Calculated properties

* Bi4Mg5Ca (space group #164): r2SCAN+rVV10 average on-site force constant of Ca 50 N/m, average on-site force constant of Mg 57 N/m, average on-site force constant of Bi 83 N/m
* CaAlB3O7 (space group Cmme): r2SCAN average on-site force constant of Ca 90 N/m, average on-site force constant of Al 346 N/m, average on-site force constant of B 521 N/m, average on-site force constant of O 388 N/m